First-principles data

With one-shot HSE06 on r2SCAN+rVV10 orbitals and geometries, we obtain for a substrate-free ZrO₂ film 6 cation layers thick, cut parallel to the (101) plane of the tetragonal P42/nmc crystal (indices based on a 3.6 × 3.6 × 5.2 Å cell, adsorbate-free, 1 Ce on the Zr sublattice per 45 Å² cell, dopants at surface cation sites) (remark: the same calculation in r2SCAN+rVV10 missed its lab check) a Ce segregation energy from the middle of the slab, negative values favourable of -0.930 eV per Ce.